Pd$_{4}$Ge in P-42$_{1}$c, tetragonal was studied in r²SCAN, where its magnetic moment per atom equals 0.00 μ_B/atom.
DyCrO3 in Pnma was studied in r²SCAN+U (remark: 4f moments left out), where its magnetic moment per atom equals 0.00 μ_B/atom.
Within r²SCAN+rVV10, PrLuO$_{3}$ perovskite (remark: 4f moments left out) is found to have a magnetic moment per atom of 0.00 μ_B/atom.
1T-stannic selenide in P-3m1, trigonal was studied in HSE06+D3, where its magnetic moment per atom equals 0.00 μ_B/atom.